NiBaTeO6 (space group #149) | r2SCAN and r2SCAN+U (remark: signs depend on the cell's orientation) | r41 Pockels coefficient -0.77 pm/V | r22 Pockels coefficient -0.74 pm/V
BiGeF5 (space group #1) | r2SCAN meta-GGA (remark: signs depend on the cell's orientation) | r32 Pockels coefficient 2.10 pm/V | r51 Pockels coefficient 2.04 pm/V | r41 Pockels coefficient -2.03 pm/V | r63 Pockels coefficient -1.86 pm/V | r12 Pockels coefficient 1.62 pm/V | r13 Pockels coefficient 1.52 pm/V
PdP2S6 (space group #5) | r2SCAN and r2SCAN+rVV10 (remark: signs depend on the cell's orientation) | r61 Pockels coefficient -4.59 pm/V | r12 Pockels coefficient -4.47 pm/V | r22 Pockels coefficient 3.87 pm/V | r32 Pockels coefficient -1.81 pm/V | r43 Pockels coefficient -0.91 pm/V | r52 Pockels coefficient -0.22 pm/V
Na2Al2Si3O10·2H2O (space group Fdd2) | r2SCAN meta-GGA (remark: signs depend on the cell's orientation) | r13 Pockels coefficient 0.98 pm/V | r23 Pockels coefficient -0.92 pm/V | r51 Pockels coefficient 0.74 pm/V | r42 Pockels coefficient -0.63 pm/V | r33 Pockels coefficient 0.36 pm/V
Sr2ZnSnO5 (space group Cmc21) | r2SCAN meta-GGA (remark: signs depend on the cell's orientation) | r23 Pockels coefficient 3.40 pm/V | r33 Pockels coefficient 2.31 pm/V | r13 Pockels coefficient 2.07 pm/V | r42 Pockels coefficient 1.04 pm/V | r51 Pockels coefficient 0.01 pm/V
Te2SO4F6 (space group #19) | r2SCAN meta-GGA (remark: signs depend on the cell's orientation) | r41 Pockels coefficient -2.36 pm/V | r63 Pockels coefficient -0.63 pm/V | r52 Pockels coefficient -0.25 pm/V
AlIn7P8 (space group #216) | r2SCAN and r2SCAN+rVV10 (remark: signs depend on the cell's orientation) | r41 Pockels coefficient 2.02 pm/V
AgZn3GaS5 (space group P1) | r2SCAN meta-GGA (remark: signs depend on the cell's orientation) | r23 Pockels coefficient -0.19 pm/V | r32 Pockels coefficient 0.18 pm/V | r42 Pockels coefficient -0.17 pm/V | r43 Pockels coefficient 0.14 pm/V | r61 Pockels coefficient 0.08 pm/V | r12 Pockels coefficient 0.07 pm/V
ScInS3 (space group Cmc21) | r2SCAN and r2SCAN+rVV10 (remark: signs depend on the cell's orientation) | r33 Pockels coefficient 4.01 pm/V | r23 Pockels coefficient -2.34 pm/V | r51 Pockels coefficient -1.82 pm/V | r13 Pockels coefficient -1.25 pm/V | r42 Pockels coefficient -1.23 pm/V
BaSr3Sb2O (space group I4mm) | r2SCAN and r2SCAN+rVV10 (remark: signs depend on the cell's orientation) | r33 Pockels coefficient 3.29 pm/V | r13 Pockels coefficient -2.92 pm/V | r51 Pockels coefficient -2.38 pm/V
Sr4LaO10B3 (space group #8) | r2SCAN meta-GGA (remark: signs depend on the cell's orientation) | r33 Pockels coefficient 1.32 pm/V | r53 Pockels coefficient 1.26 pm/V | r62 Pockels coefficient -1.25 pm/V | r42 Pockels coefficient -1.06 pm/V | r21 Pockels coefficient -1.04 pm/V | r31 Pockels coefficient 0.85 pm/V
P2O5 (space group Fdd2) | r2SCAN meta-GGA (remark: signs depend on the cell's orientation) | r42 Pockels coefficient -1.46 pm/V | r51 Pockels coefficient -1.35 pm/V | r33 Pockels coefficient -0.75 pm/V | r13 Pockels coefficient 0.10 pm/V | r23 Pockels coefficient -0.03 pm/V
ScSbO3 (space group R3m) | r2SCAN meta-GGA (remark: signs depend on the cell's orientation) | r33 Pockels coefficient -6.11 pm/V | r22 Pockels coefficient -3.01 pm/V | r51 Pockels coefficient -1.93 pm/V | r13 Pockels coefficient -1.86 pm/V
Cr4BiAgO14 (space group #79) | r2SCAN meta-GGA (remark: signs depend on the cell's orientation) | r51 Pockels coefficient 3.23 pm/V | r41 Pockels coefficient -1.91 pm/V | r33 Pockels coefficient -0.92 pm/V | r13 Pockels coefficient -0.85 pm/V
Bi5Y3O12 (space group #217) | r2SCAN meta-GGA (remark: signs depend on the cell's orientation) | r41 Pockels coefficient -1.97 pm/V
arsenic oxytrifluoride (space group #1) | r2SCAN and r2SCAN+rVV10 (remark: signs depend on the cell's orientation) | r42 Pockels coefficient 0.68 pm/V | r12 Pockels coefficient 0.54 pm/V | r61 Pockels coefficient 0.51 pm/V | r63 Pockels coefficient -0.28 pm/V | r21 Pockels coefficient 0.21 pm/V | r53 Pockels coefficient 0.17 pm/V
ZnIn2Te3S (space group P1) | r2SCAN and r2SCAN+rVV10 (remark: signs depend on the cell's orientation) | r21 Pockels coefficient -0.39 pm/V | r43 Pockels coefficient -0.33 pm/V | r62 Pockels coefficient -0.33 pm/V | r42 Pockels coefficient -0.30 pm/V | r12 Pockels coefficient 0.04 pm/V | r61 Pockels coefficient 0.00 pm/V
CuAu-ordered Ga2AsP | r2SCAN meta-GGA (remark: signs depend on the cell's orientation) | r51 Pockels coefficient -1.76 pm/V | r13 Pockels coefficient -1.75 pm/V
Au2BaSiSe3S (space group #1) | r2SCAN and r2SCAN+rVV10 (remark: signs depend on the cell's orientation) | r63 Pockels coefficient 0.39 pm/V | r32 Pockels coefficient -0.37 pm/V | r13 Pockels coefficient 0.37 pm/V | r42 Pockels coefficient -0.34 pm/V | r51 Pockels coefficient -0.34 pm/V | r33 Pockels coefficient 0.32 pm/V
ZnMgTe2 (space group #115) | r2SCAN and r2SCAN+rVV10 (remark: signs depend on the cell's orientation) | r13 Pockels coefficient 2.67 pm/V | r51 Pockels coefficient 2.45 pm/V
germanium diiodide (space group #186) | r2SCAN and r2SCAN+rVV10 (remark: signs depend on the cell's orientation) | r51 Pockels coefficient 1.23 pm/V | r33 Pockels coefficient 0.88 pm/V | r13 Pockels coefficient 0.15 pm/V
Ba3B6O13H2 (space group #7) | r2SCAN meta-GGA (remark: signs depend on the cell's orientation) | r31 Pockels coefficient -0.71 pm/V | r53 Pockels coefficient -0.70 pm/V | r33 Pockels coefficient -0.61 pm/V | r42 Pockels coefficient 0.49 pm/V | r21 Pockels coefficient 0.41 pm/V | r11 Pockels coefficient 0.29 pm/V
Al5AuTe8 (space group #111) | r2SCAN and r2SCAN+rVV10 (remark: signs depend on the cell's orientation) | r63 Pockels coefficient 3.67 pm/V | r41 Pockels coefficient 2.86 pm/V
silver cadmium iodide (space group #121) | r2SCAN and r2SCAN+rVV10 (remark: signs depend on the cell's orientation) | r41 Pockels coefficient 5.30 pm/V | r63 Pockels coefficient 4.97 pm/V